## R-3m BaGeF6(01-12)/C2/m MgV2O6(001) heterojunction
r²SCAN+rVV10 with HSE06 band edges results
valence band offset ΔEv (positive if lower in MgV2O6): -3.23 eV
conduction band offset ΔEc (positive if lower in MgV2O6): 1.34 eV

## Fm-3m ThGe(100) on an I4/m Nb5Te4(110) substrate
r²SCAN+rVV10 results
work of separation (WoS): 0.998 J/m2
shortest nearest-neighbour distance across the interface: 2.84 Å
ΔΦ (ThGe relative to Nb5Te4): -0.0568 eV

## I4/m Ti5Te4(110) on a P4_2/mnm CrO2(100) substrate
r²SCAN+rVV10 results
work of separation (WoS): 2.70 J/m2
shortest nearest-neighbour distance across the interface: 1.82 Å
ΔΦ (Ti5Te4 relative to CrO2): -2.75 eV

## Pm-3m YZn(100) on an I-4 Cu2ZnSnSe4(001) substrate
r²SCAN+rVV10 results
shortest nearest-neighbour distance across the interface: 2.71 Å
dipole potential step across the interface: -1.83 eV